{"compound": "CdIn₂SnO₆", "space_group": "R3̄", "method": "DFT (r2SCAN)", "ρ [g/cm3]": 6.860, "⟨d_NN⟩ [Å]": 2.106, "a-axis length [Å]": 5.612, "c-axis length [Å]": 14.82, "mean bond length between the Sn site and its 6 nearest neighbours [Å]": 2.077}
{"compound": "HgMg₃Te₂Se₂", "space_group": "Cmm2", "method": "MACE-MPA-0 (machine-learned potential)", "average volume per atom [A^3/atom]": 31.5}
{"compound": "Ge2STe", "space_group": "R3m", "system": "at 6 GPa", "method": "hybrid DFT (HSE06)", "calculated minimum vertical band gap [eV]": 0.390}
{"compound": "SrMoF₆", "space_group": "P312", "system": "(112̄0) biaxial strain, ε = -0.8%", "method": "hybrid DFT (HSE06)", "remark": "without LO-TO splitting", "highest-frequency Γ mode without LO–TO splitting [cm⁻¹]": 624}